Relaxed structures from a DFT study of interstitial C near the interface of Al2O3 on 4H-SiC(0001)

They can include metastable forms and reference structures, such as a clean host or a free molecule. Learned potentials proposed many of the starting structures, and made any amorphous part.

A periodic cell (Al100C151H8O162Si150), relaxed in HSE06:
571
Lattice="10.6706 11.0892 0 -11.5242 11.0892 0 0.2194 0.2714 24.2736" pbc="T T T"
C 7.73 11.877 0.126
C -0.787 3.08 0.225
C -3.795 3.748 0.221
C -4.623 6.662 0.238
C 0.426 8.185 0.225
C -5.523 9.629 0.196
C 5.56 9.629 0.201
C -3.36 11.882 0.166
C -4.216 14.823 0.238
C -7.248 15.524 0.208
C 3.854 15.544 0.207
C -5.053 17.735 0.237
C -0.016 19.301 0.205
C 0.037 0.084 0.293
C -7.683 7.52 0.293
C -2.423 8.923 0.269
C -8.524 10.479 0.276
C 2.605 10.513 0.321
C -0.431 11.235 0.283
C -6.363 12.607 0.332
C 4.739 12.62 0.349
C -1.213 14.186 0.258
C -2.878 19.997 0.262
C 2.2 2.332 0.378
C 1.265 5.24 0.379
C -1.654 5.979 0.44
C 3.421 7.526 0.357
C 1.788 13.447 0.389
C 0.847 16.333 0.374
C -2.08 17.07 0.439
Si -2.504 2.517 0.794
Si -6.367 6.204 0.79
Si 4.74 6.181 0.804
Si -4.211 8.409 0.804
Si 6.873 8.394 0.805
Si 0.84 9.925 0.816
Si -5.049 11.357 0.82
Si 6.042 11.358 0.821
Si -2.925 13.603 0.823
Si 0.443 1.836 0.883
Si -3.38 5.451 0.915
Si 1.676 7.007 0.908
Si -7.188 9.213 0.913
Si -10.239 9.898 0.887
Si -2.117 10.69 0.909
Si 8.982 10.675 0.863
Si 0.023 12.95 0.906
Si -5.921 14.354 0.868
Si 5.175 14.371 0.868
Si -3.804 16.53 0.915
Si 1.257 18.112 0.872
Si 2.616 4.053 1.003
Si -1.196 7.697 1.002
Si 3.918 9.23 0.963
Si -8.047 12.159 0.991
Si 3.058 12.191 1.03
Si 2.2 15.162 1.016
Si -1.631 18.791 0.992
Si -0.41 4.738 1.065
Si -0.833 15.838 1.072
C -2.51 2.521 2.727
C -6.371 6.234 2.722
C 4.725 6.227 2.728
C -4.202 8.442 2.724
C 6.889 8.438 2.724
C 0.894 9.946 2.74
C -5.069 11.387 2.741
C 6.03 11.388 2.738
C -2.933 13.612 2.749
C 0.478 1.803 2.778
C -3.377 5.474 2.799
C 1.737 6.972 2.798
C -7.219 9.21 2.786
C 3.88 9.215 2.815
C -10.195 9.927 2.779
C -2.095 10.667 2.792
C 9.008 10.667 2.759
C -8.064 12.149 2.834
C 0.058 12.908 2.797
C -5.93 14.358 2.768
C 5.168 14.367 2.769
C -3.802 16.56 2.801
C 1.31 18.063 2.78
C -1.657 18.799 2.848
C 2.602 4.029 2.851
C -0.395 4.74 2.894
C -1.228 7.708 2.854
C 3.038 12.166 2.862
C 2.181 15.128 2.862
C -0.816 15.839 2.901
Si -1.24 1.303 3.394
Si -2.115 4.234 3.437
Si -5.089 5.004 3.4
Si 3.034 5.76 3.428
Si -2.949 7.208 3.414
Si 5.175 7.95 3.378
Si -5.922 7.955 3.367
Si -8.921 8.695 3.415
Si 2.164 8.706 3.41
Si -0.807 9.446 3.419
Si -3.798 10.164 3.396
Si 7.304 10.162 3.384
Si -6.765 10.914 3.422
Si 4.335 10.924 3.435
Si -9.78 11.648 3.419
Si 1.316 11.657 3.422
Si -1.662 12.396 3.41
Si -4.641 13.116 3.38
Si 6.456 13.121 3.373
Si -7.624 13.88 3.438
Si -2.536 15.325 3.445
Si -5.513 16.084 3.402
Si 2.609 16.86 3.425
Si -3.376 18.293 3.413
Si -1.236 20.532 3.42
Si 0.897 3.51 3.463
Si 0.045 6.478 3.47
Si 3.477 13.895 3.454
Si 0.476 14.611 3.475
Si -0.377 17.574 3.468
C -1.236 1.303 5.293
C 0.904 3.51 5.336
C -2.1 4.246 5.32
C -5.085 5.002 5.294
C 3.037 5.744 5.315
C 0.048 6.472 5.341
C -2.948 7.213 5.303
C -5.927 7.953 5.275
C 5.169 7.95 5.28
C -8.916 8.69 5.307
C 2.176 8.695 5.303
C -0.802 9.441 5.306
C -3.797 10.164 5.291
C 7.302 10.164 5.281
C -6.779 10.91 5.306
C 4.321 10.914 5.314
C -9.773 11.646 5.306
C 1.325 11.647 5.31
C -1.659 12.394 5.306
C -4.648 13.12 5.285
C 6.448 13.122 5.279
C -7.63 13.869 5.32
C 3.469 13.877 5.331
C 0.48 14.605 5.347
C -2.523 15.337 5.328
C -5.51 16.087 5.295
C 2.61 16.838 5.316
C -0.376 17.566 5.342
C -3.374 18.301 5.303
C -1.233 20.531 5.306
Si 0.473 1.784 5.934
Si 2.614 4.013 5.938
Si -0.386 4.742 5.943
Si -3.376 5.49 5.925
Si -6.353 6.236 5.928
Si 4.745 6.231 5.928
Si 1.756 6.969 5.942
Si -1.239 7.713 5.926
Si -4.227 8.444 5.923
Si 6.872 8.444 5.92
Si -7.205 9.182 5.924
Si 3.889 9.184 5.922
Si 0.902 9.924 5.934
Si -2.091 10.667 5.92
Si 9.005 10.667 5.917
Si -5.072 11.396 5.92
Si 6.029 11.398 5.917
Si -8.062 12.139 5.925
Si 3.035 12.144 5.93
Si 0.048 12.877 5.942
Si -2.95 13.614 5.934
Si 8.146 13.613 5.926
Si -5.917 14.36 5.923
Si 5.181 14.365 5.924
Si 2.187 15.11 5.947
Si -0.81 15.836 5.95
Si -3.802 16.577 5.929
Si 1.331 18.059 5.949
Si -1.665 18.803 5.929
Si 0.476 21.01 5.929
C 0.479 1.781 7.815
C 2.616 4.007 7.82
C -0.383 4.74 7.821
C -3.364 5.494 7.804
C 4.747 6.229 7.813
C 1.757 6.957 7.823
C -1.237 7.713 7.8
C -4.229 8.442 7.808
C 6.869 8.443 7.804
C -7.209 9.181 7.817
C 3.886 9.182 7.814
C 0.908 9.913 7.814
C -2.092 10.665 7.804
C 9.005 10.666 7.8
C -5.08 11.391 7.803
C 6.019 11.393 7.799
C -8.061 12.139 7.806
C 3.035 12.142 7.81
C 0.055 12.872 7.823
C -2.953 13.613 7.82
C 8.143 13.613 7.812
C -5.913 14.363 7.808
C 5.185 14.366 7.808
C 2.188 15.101 7.83
C -0.807 15.831 7.829
C -3.791 16.582 7.808
C 4.32 17.32 7.815
C 1.332 18.045 7.83
C -1.662 18.802 7.803
C 0.481 21 7.811
Si -0.816 3.006 8.429
Si -1.66 5.992 8.438
Si 3.463 7.456 8.447
Si 0.47 8.185 8.44
Si -2.523 8.938 8.435
Si 8.575 8.939 8.433
Si -8.488 10.419 8.448
Si 2.609 10.421 8.448
Si -0.376 11.139 8.433
Si -3.385 11.883 8.44
Si 7.713 11.885 8.435
Si -6.349 12.634 8.423
Si 4.749 12.637 8.421
Si -9.333 13.369 8.441
Si 1.765 13.373 8.45
Si -1.241 14.097 8.436
Si -7.196 15.59 8.437
Si 3.9 15.593 8.441
Si -2.086 17.081 8.442
Si 0.047 19.274 8.446
Si -0.802 22.227 8.427
Si 1.327 5.228 8.45
Si -4.64 6.716 8.453
Si -5.503 9.669 8.458
Si 5.595 9.669 8.453
Si -4.211 14.872 8.457
Si 6.886 14.874 8.452
Si 0.901 16.321 8.464
Si -5.067 17.806 8.451
Si 3.037 18.546 8.454
C -0.827 2.989 10.305
C -1.642 6.005 10.306
C -4.634 6.709 10.333
C 3.453 7.448 10.339
C 0.477 8.169 10.325
C -2.528 8.942 10.309
C 8.572 8.944 10.306
C -0.37 11.122 10.313
C -3.405 11.874 10.335
C 7.692 11.878 10.329
C -6.348 12.644 10.293
C 4.75 12.648 10.29
C -9.326 13.371 10.348
C -1.251 14.079 10.312
C -7.193 15.58 10.329
C 3.902 15.584 10.333
C -2.067 17.094 10.31
C -5.062 17.8 10.331
C 3.028 18.538 10.348
C 0.058 19.259 10.335
C -0.796 22.211 10.307
C 1.326 5.205 10.351
C -5.513 9.66 10.363
C 5.586 9.661 10.354
C -8.488 10.429 10.351
C 2.609 10.431 10.351
C 1.772 13.376 10.359
C -4.198 14.89 10.372
C 6.896 14.894 10.363
C 0.899 16.299 10.37
Si 0.473 1.766 10.89
Si 2.628 4.004 10.929
Si -0.411 4.727 10.929
Si 4.761 6.225 10.934
Si 1.744 6.925 10.937
Si -1.243 7.725 10.945
Si -7.222 9.17 10.95
Si 3.878 9.17 10.94
Si 0.905 9.883 10.938
Si -2.098 10.657 10.899
Si 8.999 10.661 10.893
Si -8.035 12.157 10.95
Si 0.047 12.855 10.896
Si -2.963 13.594 10.895
Si 8.128 13.6 10.888
Si -5.898 14.358 10.916
Si 5.198 14.362 10.911
Si 2.202 15.099 10.947
Si -0.84 15.816 10.941
Si 4.337 17.315 10.94
Si -1.665 18.816 10.941
Si 0.479 20.976 10.941
Si -3.313 5.548 11.023
Si -4.225 8.425 10.99
Si 6.875 8.428 10.988
Si -5.12 11.388 10.974
Si 5.978 11.39 10.965
Si 3.064 12.162 10.951
Si -3.741 16.64 11.024
Si 1.325 18.016 10.962
H 0.498 1.718 12.364
H 4.727 6.199 12.424
H 0.068 12.806 12.371
H 4.308 17.288 12.431
O -0.528 4.647 12.509
O -2.013 10.724 12.533
O 9.087 10.738 12.525
O -0.96 15.732 12.523
O 2.791 4.002 12.608
O -3.108 5.713 12.649
O 1.801 6.874 12.589
O -1.356 7.893 12.597
O -4.19 8.289 12.587
O 6.918 8.301 12.585
O -7.343 9.259 12.602
O 3.765 9.261 12.59
O 0.884 9.674 12.579
O -5.341 11.444 12.607
O 5.754 11.445 12.595
O -7.887 12.243 12.628
O 3.217 12.253 12.631
O -3.062 13.519 12.559
O 8.012 13.548 12.55
O -5.9 14.267 12.588
O 5.193 14.288 12.583
O 2.367 15.111 12.628
O -3.541 16.82 12.643
O 1.411 17.971 12.623
O -1.761 18.983 12.59
O 0.461 20.779 12.585
Al 4.242 10.837 13.434
Al -2.99 7.418 13.537
Al -6.845 10.827 13.476
Al -7.486 13.966 13.538
Al -3.4 18.507 13.521
Al -1.739 4.064 13.639
Al 1.981 8.453 13.63
Al 3.62 14.009 13.552
Al -0.943 9.417 13.669
Al 9.144 12.111 13.746
Al -4.606 13.42 13.734
Al 6.478 13.451 13.744
Al -2.135 15.128 13.672
Al 1.605 19.566 13.658
Al -1.332 20.518 13.651
Al -1.947 12.104 13.752
Al 2.553 5.361 13.905
Al 2.133 16.489 13.94
O -0.768 2.591 14.128
O -1.17 13.662 14.156
O -0.62 11.084 14.416
O 10.479 11.1 14.408
O -3.355 3.761 14.577
O -2.405 8.891 14.602
O -8.365 10.118 14.596
O 2.7 10.109 14.568
O -3.556 12.092 14.593
O 7.534 12.113 14.583
O -6.378 13.008 14.628
O 4.732 13.084 14.649
O -3.766 14.834 14.565
O -2.795 19.987 14.572
O 3.943 4.346 14.71
O 2.86 7.021 14.652
O 0.465 8.735 14.74
O 3.503 15.466 14.741
O 2.453 18.146 14.723
O 0.078 19.864 14.751
O 1.269 4.496 14.925
Al -10.005 11.003 14.865
Al 1.086 11.009 14.874
O -9.502 12.716 14.883
O 1.618 12.71 14.892
O -1.33 5.197 15.021
O 0.855 15.595 14.964
Al 0.704 2.749 15.056
O -5.947 10.447 15.134
O 5.107 10.559 15.12
Al 0.309 13.841 15.075
O -1.729 16.243 15.071
O -3.462 6.802 15.22
O -3.828 17.88 15.203
Al -3.121 5.126 15.697
Al -3.531 16.193 15.703
Al -4.405 11.153 15.765
Al 6.688 11.186 15.759
Al 0.143 5.449 15.927
Al 3.79 9.62 15.989
Al -0.264 16.532 15.989
Al -7.273 9.586 16.063
Al -2.948 8.356 16.205
Al -6.77 12.427 16.242
Al 4.318 12.406 16.226
Al -3.274 19.463 16.175
Al 2.858 7.12 16.39
Al -7.047 15.416 16.386
Al 3.998 15.419 16.431
Al 2.412 18.211 16.484
O -0.15 2.34 16.634
O 0.979 6.847 16.564
O 4.57 8.06 16.551
Al 0.353 8.568 16.551
O -10.505 10.634 16.617
O 0.615 10.609 16.621
O 0.544 17.956 16.599
Al -0.019 19.696 16.572
O -0.494 13.412 16.662
O -5.276 15.401 16.748
O -6.577 7.968 16.813
O 2.313 8.805 16.806
O 7.387 10.002 16.845
O 5.778 15.43 16.763
O -8.787 8.851 16.851
O -3.742 9.975 16.878
O -5.109 12.434 16.886
O 5.976 12.442 16.901
O -7.62 11.089 17.029
O 3.471 11.06 17.049
O -1.393 8.422 17.13
O -7.477 13.818 17.132
O -1.753 19.599 17.119
O 3.295 5.505 17.203
O 3.608 13.786 17.155
O -2.207 5.04 17.296
O -2.652 16.075 17.328
O 2.812 16.575 17.276
Al 0.231 0.895 17.549
O 0.363 4.642 17.556
Al -0.148 11.956 17.599
O -0.077 15.758 17.646
O -4.109 18.565 17.61
Al -1.058 3.542 17.735
O -3.823 7.408 17.69
Al -4.626 13.986 17.698
Al 6.418 14.018 17.686
Al -1.449 14.579 17.76
Al 5.731 7.915 17.854
Al 1.943 10.308 17.87
Al -9.174 10.41 17.86
O -2.946 13.626 18.089
O 8.098 13.71 18.084
Al -5.478 7.746 18.192
Al 1.911 5.049 18.306
Al -2.481 6.439 18.342
O -9.687 12.139 18.377
Al 1.456 16.198 18.442
Al -2.928 17.474 18.364
O -1.422 11.12 18.507
O 9.615 11.258 18.527
O 1.459 12.009 18.466
O 0.585 8.996 18.607
Al 7.186 10.356 18.641
Al -8.24 13.137 18.58
Al 2.84 13.111 18.602
Al -3.998 10.269 18.659
O 0.154 20.13 18.656
O 5.598 9.525 18.762
O -5.575 9.445 18.872
Al -1.216 9.046 18.985
Al -1.627 20.075 18.953
O 2.38 3.502 19.182
C 5.287 6.529 19.239
O -0.836 13.612 19.226
O 1.932 14.561 19.21
O -0.482 2.662 19.27
O 2.831 9.583 19.261
O -1.288 7.188 19.382
O -8.4 9.969 19.351
Al -2.323 12.44 19.407
Al 8.727 12.577 19.413
O -5.311 14.451 19.363
O 5.715 14.523 19.351
O -1.744 18.273 19.392
O 1.709 6.306 19.53
O -5.756 6.443 19.519
O -4.153 11.845 19.541
O -6.917 12.235 19.502
Al 1.805 8.114 19.564
O -2.952 9.249 19.585
O 8.205 9.311 19.597
Al 4.322 10.359 19.638
O 6.942 11.919 19.558
O 4.143 12.171 19.563
Al -6.791 10.43 19.685
O 1.268 17.484 19.694
O -2.997 5.492 19.758
O -3.441 16.573 19.792
Al -4.65 5.094 19.949
O 4.335 7.05 19.88
Al 1.351 19.501 19.859
Al -5.086 16.097 20.005
Al 1.002 2.874 20.147
Al 0.58 13.882 20.187
Al 5.515 13.118 20.444
Al -5.523 13.043 20.455
O -7.731 8.117 20.632
Al -1.689 6.291 20.906
O -0.917 9.542 20.892
Al -2.136 17.37 20.936
O -1.334 20.762 20.998
Al -6.672 6.89 21.069
O -1.823 12.086 21.133
O -10.022 12.476 21.064
O 1.17 12.471 21.125
O 0.685 4.236 21.203
O 2.375 7.919 21.241
O 9.17 12.214 21.209
O 0.237 15.257 21.213
Al 1.477 5.922 21.43
Al -2.606 9.164 21.379
Al 8.472 9.188 21.409
O 4.328 10.022 21.389
O -6.583 10.308 21.448
Al 1.055 16.897 21.44
Al 10.718 11.341 21.501
O 0.939 20.183 21.536
Al -0.197 11.167 21.593
O -7.085 13.633 21.628
O 4.043 13.695 21.613
O 2.992 16.571 21.625
O -0.091 6.917 21.675
Al 3.954 7.137 21.687
O -2.83 7.384 21.718
O -0.537 17.946 21.72
O -3.325 18.486 21.685
O -4.671 5.135 21.791
O 3.316 5.477 21.799
O -4.23 13.366 21.797
O 6.784 13.423 21.793
O -5.076 16.153 21.834
O -5.375 7.874 21.865
O 7.164 10.339 21.947
O -1.857 4.709 22.015
O 5.607 7.81 21.959
O -3.812 10.345 21.987
O -2.28 15.78 22.034
Al -8.073 9.328 22.063
O 1.058 9.905 22.072
Al -8.532 12.54 22.134
Al 2.731 9.505 22.234
Al 2.636 12.629 22.151
Al -3.102 11.982 22.411
Al 7.803 12.005 22.384
Al -3.441 3.956 22.526
Al -0.072 8.55 22.547
Al -5.335 9.602 22.505
Al 5.657 9.553 22.521
Al -3.847 14.99 22.547
Al -0.469 19.638 22.515
Al -4.223 6.78 22.583
Al 3.558 15.202 22.645
Al -4.692 17.816 22.569
Al -0.261 4.241 22.744
Al -7.567 15.129 22.657
Al -0.692 15.296 22.764
O -8.34 10.97 23.049
O -1.747 9.159 23.139
O 2.975 11.137 23.128
O -2.224 20.225 23.133
O 2.602 2.821 23.197
O -7.568 8.06 23.156
O 3.513 8.16 23.218
O -11.159 11.404 23.154
O -0.512 11.756 23.194
O 2.218 13.968 23.216
O 0.773 16.375 23.236
O 1.129 5.348 23.253
H -6.155 12.871 23.512
H 4.927 12.893 23.531
H -1.388 6.296 23.625
H -1.805 17.38 23.625
